formula; space group; case; functional; remark; result
Hf₂S₃Te; -; neutral vacant Hf site (4-fold site) in a sheet, 36-atom supercell, referenced to the pure elements; r²SCAN+SOC; doubtful: it includes the strain energy of another functional's geometry; energy of formation 6.37 eV
Ir-Co compound Ir₅Co₃; Cmmm, orthorhombic; neutral Co antisite on the Ir site (site 1 of 3), 32-atom supercell; GGA-PBEsol; -; "DOS near EF (about ±0.4 eV) 1.336 states/eV per atom; spin polarization near EF -0.71 %; total magnetization of the cell 11.86 μ_B; max. atomic spin moment ms 1.275 μ_B"
cerium nickel phosphide (CeNi₂P₂); I4/mmm, tetragonal; (100) face, 7.8 Å slab; GGA-PBEsol; -; "avg. NN distance rNN 2.340 Å; distance between the top and bottom atomic planes of the slab 5.970 Å; shortest interatomic distance d_min 2.175 Å"
Ir₃TeS; R3, rhombohedral; -; MS2; -; DOS near EF (about ±0.4 eV) 0.696 states/eV per atom
cadmium zinc sulfide (CdZn₂S₃); P31m, trigonal; (101̄0) face, 17.5 Å slab; HSE; -; "avg. NN distance rNN 2.356 Å; distance between the top and bottom atomic planes of the slab 16.04 Å; shortest interatomic distance d_min 2.261 Å"
LaCe₃Co₂Ni₂N₂; Fmmm, orthorhombic; -; GGA-PBEsol; -; "DOS near EF (about ±0.4 eV) 2.400 states/eV per atom; spin polarization near EF 20.86 %; max. atomic spin moment ms 0.500 μ_B; ΔE_mix vs. P4/mmm La₂CoNiN and P4/mmm Ce₂CoNiN 14.52 meV per atom"
Hf₈AlGaGe₂B₄; Imm2, orthorhombic; -; r²SCAN; -; theoretical bandgap 0.00 eV
barium strontium sulfide (BaSr₃S₄); P4/mmm, tetragonal; (110) face, 9.1 Å slab; r²SCAN+D3(BJ); -; specific surface energy 0.52 J/m²
Cs₃Cl₂Br(101̄0) surface; P3̄m1, trigonal; 12.8 Å slab; GGA-PBEsol; -; theoretical bandgap 3.44 eV
double perovskite Ca₂AlTaO₆; -; N dopant on an O site (site 1 of 3), 1 out of 24; HSE; -; substitution energy 5.58 eV
Al₂PAs; C2/m, monoclinic; neutral vacant Al site (next to 2 Al, 2 As and 4 P), 32-atom supercell, referenced to the pure elements; DFT-LDA; doubtful: it includes the strain energy of another functional's geometry; energy of formation 1.84 eV
Ti4C3S; P63/mmc; -; TM; -; DOS near EF (about ±0.4 eV) 0.278 states/eV per atom
rubidium cobalt oxide (Rb₅Co₂O₄); P1̄, triclinic; Ir dopant on a Co site (3-fold site), 1 out of 8; HSE; -; "theoretical energy gap between occupied and unoccupied states 1.949 eV; total magnetization of the cell 18 μ_B; max. atomic spin moment ms 2.558 μ_B"
Cd2Zn3S3Se2; Cm; neutral S vacancy (next to 1 Cd and 3 Zn), 30-atom cell, from the pure elements; PET-MAD-S 1.6 (machine-learned potential); -; energy of formation 3.56 eV
TiAl3-type Pd₃In; I4/mmm, tetragonal; Ag dopant on a Pd site (site 1 of 2), 1 out of 24; optB86b-vdW; doubtful: it includes the strain energy of another functional's geometry; substitution energy 0.17 eV
Rh₄SiP; R3̄m, rhombohedral; C dopant on a P site, 1 out of 4; DFT-LDA; -; DOS near EF (about ±0.4 eV) 0.554 states/eV per atom
tungsten cobalt boride (W₃CoB₃); Cmcm, orthorhombic; neutral vacant B site (9-fold site), 42-atom supercell; GGA-PBEsol; -; DOS near EF (about ±0.4 eV) 0.453 states/eV per atom
calcium scandium molybdenum oxide (Ca₂ScMoO₆); C2/m, monoclinic; Ta dopant on a Mo site, 1 out of 4; GGA-PBEsol; -; "DOS near EF (about ±0.4 eV) 0.302 states/eV per atom; spin polarization near EF 49.00 %; total magnetization of the cell 2.636 μ_B; max. atomic spin moment ms 0.607 μ_B"
Ca₂Pb₄Te₂Se₃S; Pmmm, orthorhombic; -; N12-SX; -; theoretical bandgap 1.31 eV
magnesium zinc oxide (MgZn₆O₇); I4̄m2, tetragonal; Fe dopant on a Zn site (site 3 of 3), dopant: Fe, 8.33%; DD-RSH-CAM; -; "theoretical energy gap between occupied and unoccupied states 1.971 eV; total magnetization of the cell 4 μ_B; max. atomic spin moment ms 3.566 μ_B"
rock-salt gallium telluride; Fm3̄m, cubic; Sn dopant on a Ga site, 1 out of 27; HSE; -; substitution energy 0.31 eV
Sc-Pd-Ga compound ScPdGa; P6̄m2, hexagonal; neutral vacant Pd site, 36-atom supercell, referenced to the pure elements; GGA-PBEsol; doubtful; energy of formation 2.28 eV
Cu₂STe; I4̄2d, tetragonal; -; GGA-PBEsol; -; DOS near EF (about ±0.4 eV) 0.681 states/eV per atom
Mg-Ag-Zn compound Mg₅AgZn₂; Fmmm, orthorhombic; Cu dopant on a Zn site, 1 out of 8; HSEsol; -; DOS near EF (about ±0.4 eV) 0.266 states/eV per atom